DFT results

F⁻ attack on B(OH)2–OSi(OH)3 with B–O bond rupture in water (molecular model of borosilicate glass), 1 further explicit water, etchant at 1 mol/L, associative path by r²SCAN-D4/SMD//B3LYP-D4 (remark: this method missed its lab check; with so few waters the separated reactants lie too high, so the etchant seems too reactive) => Gibbs energy of the reactant complex relative to the separated reactants (25 °C) -41.8 kJ/mol, Gibbs energy of the first transition state relative to the separated reactants (B-F forms, 25 °C) -4.8 kJ/mol, Gibbs energy of the intermediate relative to the separated reactants (adduct, 25 °C) -39.6 kJ/mol, Gibbs energy of the second transition state relative to the separated reactants (B-O breaks, 25 °C) 33.7 kJ/mol, Gibbs energy of the product complex relative to the separated reactants (25 °C) -36.2 kJ/mol